Computed values

Formula & System & Functional & Result \\
\hline
complex of BCl$_2$CH$_2$CH$_3$ with Al(C$_2$H$_5$)$_2$Cl formed when BCl$_3$ and Al(C$_2$H$_5$)$_3$ exchange ligands in the gas phase & multiplicity = 1 & ωB97X-D3(BJ) & entropy at 298 K and 1 bar relative to the separated reactants -181.7 J/(mol K); Cl-Al distance (additional bond between the two reactants) 2.31 Å; Cl-Al Mayer bond order (additional bond between the two reactants) 0.61; total Hirshfeld charge on the first reactant's atoms -0.01 e \\
reactant complex of the gas-phase reaction Si(CH3)3(NHSi(CH3)3) + B(OH)(OSiH3)2 → Si(CH3)3(OB(OSiH3)2) + Si(CH3)3(NH2) & singlet; second reactant: a molecular model of boron's hydroxyl; surface modeled: silica & ωB97X-D3(BJ) & entropy at 298 K and 1 bar relative to the separated reactants -176.4 J/(mol K); total Hirshfeld charge on the first reactant's atoms 0.09 e \\
intermediate of the gas-phase ligand exchange Ir(MeCp)(cod) + AlH3 → IrH(cod) + AlH2(MeCp) & singlet, with both the old and the new bonds; cod: 1,5-cyclooctadiene & ωB97X-D3(BJ) & entropy at 298 K and 1 bar relative to the separated reactants -167.5 J/(mol K); Ir-Al distance (additional bond between the two reactants) 2.42 Å; Ir-Al Mayer bond order (additional bond between the two reactants) 0.59; Ir-H distance (additional bond between the two reactants) 1.74 Å; Ir-H Mayer bond order (additional bond between the two reactants) 0.46; total Hirshfeld charge on the first reactant's atoms -0.13 e \\
pre-reaction complex of the gas-phase ligand exchange TiF$_4$ + Al(CH$_3$)$_2$Cl → TiClF$_3$ + Al(CH$_3$)$_2$F & multiplicity = 1 & ωB97X-D3(BJ) & entropy at 298 K and 1 bar relative to the separated reactants -171.5 J/(mol K); Ti-C distance (additional bond between the two reactants) 2.24 Å; Ti-C Mayer bond order (additional bond between the two reactants) 0.71; total Hirshfeld charge on the first reactant's atoms -0.09 e \\
the reactant complex of the gas-phase oxidative addition Pt(CH3)2 + HI → PtH(CH3)2I & singlet & ωB97X-D3(BJ) & entropy at 298 K and 1 bar relative to the separated reactants -121.8 J/(mol K); total Hirshfeld charge on the first reactant's atoms -0.17 e \\
the reactant complex of the gas-phase oxidative addition Ni(CO)3 + NH3 → NiH(NH2)(CO)3 & singlet & ωB97X-D3(BJ) & entropy at 298 K and 1 bar relative to the separated reactants -135.2 J/(mol K); total Hirshfeld charge on the first reactant's atoms -0.23 e \\
the reactant complex of the gas-phase reaction Si(CH3)3(OCH3) + B(OH)(OSiH3)2 → Si(CH3)3(OB(OSiH3)2) + CH3OH & singlet; second reactant: a molecular model of boron's hydroxyl; surface modeled: silica & ωB97X-D3(BJ) & entropy at 298 K and 1 bar relative to the separated reactants -161.9 J/(mol K); total Hirshfeld charge on the first reactant's atoms 0.11 e \\
an intermediate of the gas-phase ligand exchange NiCp2 + Al(CH3)3 → Ni(CH3)Cp + Al(CH3)2Cp & triplet, with both the old and the new bonds & ωB97X-D3(BJ) & entropy at 298 K and 1 bar relative to the separated reactants -173.3 J/(mol K); Ni-Al distance (additional bond between the two reactants) 2.74 Å; Ni-Al Mayer bond order (additional bond between the two reactants) 0.14; total Hirshfeld charge on the first reactant's atoms 0.16 e; net spin population on the first reactant's atoms 1.93 \\